We ran LDA on an ordered Si₀.₅Ge₀.₅(0001) slab (R3̄m, #166) (12.9 Å film, hydrogen-capped) and found that its surface energy relative to the bulk and H2 molecules is 0.157 J/m². We ran PET-OMAD-S (machine-learned potential) on a Ge(001) slab (7.2 Å film, hydrogen-capped) and found that its surface energy relative to the bulk and H2 molecules is 0.540 J/m². When a Si(110) slab (C2/m, #12) (10.2 Å film, hydrogen-capped) is calculated with GGA-PBEsol, the surface energy relative to the bulk and H2 molecules is 0.140 J/m².